Computed values

compound, space group, theory, result
CdCoTc2O6, R3, r²SCAN+U, cell volume per atom 11.2 Å³ per atom
RbGdTeS, Pmmn, r²SCAN+rVV10, magnetization M 0.00 Bohr magnetons per atom
hexagonal PaAuSi, P-6m2, r2SCAN, heat of formation -0.54 eV per atom
cubic Cs2TlBiF6, Fm-3m, r2SCAN, heat of formation -2.60 eV per atom